DFT results

* 3C-silicon carbide (F-43m, cubic), V_{C}–V_{Si} complex, 3C polytype, charge +1, spin 3/2, about C3v symmetry, nucleus: C with 4 Si at 1.88 to 1.89 Å, 2.92 Å from the atom with the most spin, mean of 6 alike: HSE (remark: a state with opposed spins is lower; not HSE06's ground state) carbon-13 contact hyperfine coupling 5.90 MHz, dipolar part of the ¹³C hyperfine interaction, (A∥ − A_iso)/2 1.56 MHz, N↑ − N↓ in the atom's Voronoi cell 0.042 electrons, PAW-sphere s spin population of the atom 0.003 electrons, p-projected spin magnetization within the atom's PAW sphere 0.023 electrons